{"formula": "α-cristobalite SiO2(101) with 4.9 single silanols per nm²", "case": "reaction O-Hf(MeCp)2(OMe)* + H2O → O-Hf(MeCp)(OH)(OMe)* + MeCpH (co-reactant's ligand exchange; following O-H* + Hf(MeCp)2Me(OMe) → O-Hf(MeCp)2(OMe)* + CH4; the grafted Hf is bonded to one O of the surface), 1.63 nm² cell", "xc": "RPBE//r²SCAN+rVV10", "remark": "not checked against measurements", "adsorption energy prior to reaction, negative for binding [eV]": -0.36, "E_rxn (separated products vs. separated reactants) [eV]": -0.75, "E_rxn at the most stable site found (separated products vs. separated reactants) [eV]": -1.08, "energy of reaction from isolated reactants to adsorbed products, before any product desorbs [eV]": -0.56, "desorption energy of the gaseous product [eV]": -0.19}
{"formula": "atomic Cl adsorbed on chlorinated α-Al2O3(0001), with 5.1 terminal Cl and 5.1 bridging OH per nm²", "case": "coverage 0.73 per nm²", "xc": "RPBE-D3//r²SCAN+rVV10", "remark": "not checked against measurements", "adsorption energy, negative when adsorption is favourable [eV]": -0.70, "adsorption energy referenced to half a gas-phase Cl₂ molecule [eV]": 0.59}
{"formula": "cyclo[CH(SiI₂)CHCHCHCH](ads) on NbSi₂(101̄2), Si-terminated", "xc": "RPBE//rev-vdW-DF2", "remark": "the same calculation in rev-vdW-DF2 missed its lab check; a bond is so stretched that an adsorbate may be little more than its pieces; some starts fell apart, so it may be short-lived", "E_form using HI, SiH₄, CH₄ and H₂ gases as references [eV]": 5.15}
{"formula": "Si(100)-(2×1) with one OH and one H coadsorbed on each dimer in a non-alternating arrangement along the row", "case": "Si atom (in SiH3; bonded to 3 H, and to Si of the surface) of reacted Si2H6 (split into SiH3 (on Si) and H4OSi (with OH from the slab, with no bond to the surface)), at a coverage of 0.85/nm²", "xc": "r²SCAN ΔSCF on r²SCAN+rVV10 geometries", "remark": "not checked against measurements; other products may be lower", "chemical shift ΔEb of the silicon 2p3/2 binding energy relative to silicon bonded to 3 hydrogen atoms and to silicon in Si₂H₆ vapour [eV]": -1.99, "initial-state contribution to the Si 2p3/2 core-level shift relative to Si bonded to 3 H and Si in gas-phase Si₂H₆ [eV]": -0.01, "Si 2p3/2 BE shift due to final-state effects (ref. Si bound to 3 H and Si in Si₂H₆ vapour) [eV]": -1.98}